First-principles data

Task: estimate the r²SCAN result for Nd3Ni2Sn7 (Cmmm).
Answer: shear modulus 42 GPa and Young's modulus 106 GPa

Q: What does r²SCAN with the gap of HSE06, with independent particles give for Mg2 S3 Zn1 (Cc)?
A: The film's extinction coefficient k at 365 nm is 0.00 and the film's refractive index n at 365 nm is 2.27.

Q: What does r²SCAN give for the (011) facet of iron orthotantalate (P2/c)?
A: The surface energy is 1.1 J/m².

Task: estimate the r²SCAN result for the (100) facet of krutaite (copper diselenide).
Answer: work function 5.2 eV

Task: estimate the r²SCAN+rVV10 result for Bi2 Cr1 Ti4 (I4/mcm).
Answer: formation energy -0.2 eV per atom

Task: estimate the r²SCAN result for N1 Ti3 Zn1 (Cmcm).
Answer: formation energy -1.0 eV per atom

In experiments on Pd (fcc, Fm-3m), the mean surface energy is 2.1 J/m².
Q: What does PBEsol give for the (211) facet of palladium?
A: The surface energy is 1.9 J/m².

Task: estimate the r²SCAN result for Mg2 Pd3 Sc3 (P4/mmm).
Answer: density 5.58 g/cm³, energy above competing phases 48 meV/atom, cohesive energy 4.12 eV/atom and states at Fermi level 0.60 per eV per atom